formula & symmetry & case & functional & remark & result \\
\hline
C10H8Cl2F2N2Pt & P-1 & at 1 GPa & HISS & doubtful & reciprocal of the direction-averaged inverse hole effective mass 7.112 mₑ \\
La2YCu3O6 & C2/m & +3% biaxial strain in the (001) plane & DFT (r2SCAN) & doubtful & reciprocal of the direction-averaged inverse hole effective mass 1.932 mₑ \\
C$_{7}$H$_{7}$NO$_{2}$Se$_{4}$ & P2$_{1}$/c & - & r2SCAN+rVV10 & - & reciprocal of the direction-averaged inverse hole effective mass 2.601 mₑ \\
Bi2SiN2O2 & P-3m1 & - & SCAN & - & reciprocal of the direction-averaged inverse hole effective mass 1.186 mₑ; median photon energy of the optical transitions 4.828 eV \\
AgZn$_{2}$GaS$_{4}$ & Ama2 & - & DFT-PBEsol & - & reciprocal of the direction-averaged inverse hole effective mass 0.340 mₑ; energy relative to the I-42m ordering 38.71 meV atom⁻¹ \\
orthorhombic antimony selenide & Pnma & +4.5% shear strain between [001] and [010] & r2SCAN+D3(BJ) & - & reciprocal of the direction-averaged inverse hole effective mass 0.731 mₑ; total energy per atom referenced to zero strain 4.332 meV atom⁻¹; shear stress component 1.098 GPa \\
AlB$_{2}$N$_{3}$ & Cm & at 1.5 GPa & DFT (LDA) & doubtful & reciprocal of the direction-averaged inverse hole effective mass 1.062 mₑ \\
YGa2AlN4 & I-4 & - & DFT (r2SCAN) & - & reciprocal of the direction-averaged inverse hole effective mass 1.743 mₑ; G$_{VRH}$ 63.99 GPa; E$_{VRH}$ 170.5 GPa; elastic modulus C$_{11}$ 235.8 GPa; elastic modulus C$_{12}$ 135.7 GPa \\
vanadium pentoxide & I4/mmm & - & r2SCAN+rVV10 & - & reciprocal of the direction-averaged inverse hole effective mass 1.875 mₑ \\
CH$_{3}$F$_{2}$NOS & P-1 & at 0.5 GPa & r2SCAN+D4 & doubtful & reciprocal of the direction-averaged inverse hole effective mass 6.552 mₑ \\
SrMg$_{3}$SiN$_{4}$ & Cm & - & DFT (r2SCAN) & doubtful & reciprocal of the direction-averaged inverse hole effective mass 1.206 mₑ \\
LuHf$_{2}$NbO$_{8}$ & I-4m2 & - & DFT (r2SCAN) & - & reciprocal of the direction-averaged inverse hole effective mass 3.827 mₑ \\
C$_{18}$H$_{14}$O$_{2}$Se$_{2}$ & P-1 & +3% biaxial strain in the (001) plane & rVV10 & doubtful & reciprocal of the direction-averaged inverse hole effective mass 1.127 mₑ \\
Al2Se3S2 & Cm & - & r2SCAN+D3(BJ) & doubtful & reciprocal of the direction-averaged inverse hole effective mass 2.563 mₑ \\
Ge$_{2}$H$_{4}$O$_{2}$SSe & Pc & at 3 GPa & optB88-vdW & - & reciprocal of the direction-averaged inverse hole effective mass 1.067 mₑ \\
BaAl2B2O7 & Cmcm & - & DFT (r2SCAN) & - & reciprocal of the direction-averaged inverse hole effective mass 2.303 mₑ \\
LiSr$_{2}$AgO$_{4}$ & P4/mmm & - & vdW-DF2 & - & reciprocal of the direction-averaged inverse hole effective mass 1.102 mₑ; G$_{VRH}$ 38.73 GPa; E$_{VRH}$ 100.4 GPa; elastic modulus C$_{11}$ 206.5 GPa; elastic modulus C$_{12}$ 39.52 GPa \\
RbHg$_{2}$ScTe$_{4}$ & I222 & +2.25% shear strain between [010] and [100] & DFT-PBEsol & - & reciprocal of the direction-averaged inverse hole effective mass 1.135 mₑ; total energy per atom referenced to zero strain 0.720 meV atom⁻¹; shear stress component 0.278 GPa \\
BiSO & I4/mmm & - & rSCAN & - & reciprocal of the direction-averaged inverse hole effective mass 0.321 mₑ \\
C$_{12}$H$_{10}$Cl$_{2}$HgN$_{2}$O$_{4}$ & P-1 & at 2 GPa & r2SCAN+D3(BJ)-ATM & doubtful & reciprocal of the direction-averaged inverse hole effective mass 1.833 mₑ \\
C$_{16}$H$_{8}$Te$_{3}$ & P2$_{1}$2$_{1}$2$_{1}$ & - & rVV10 & doubtful & reciprocal of the direction-averaged inverse hole effective mass 2.288 mₑ \\
cubic GeTiO$_{3}$ & - & - & DFT (r2SCAN) & doubtful & reciprocal of the direction-averaged inverse hole effective mass 1.448 mₑ \\
Cu$_{2}$BiAlSe$_{4}$ & I-42m & - & N12 & - & reciprocal of the direction-averaged inverse hole effective mass 0.533 mₑ \\
LiNCO & R3m & - & DFT (LDA) & doubtful & reciprocal of the direction-averaged inverse hole effective mass 1.884 mₑ \\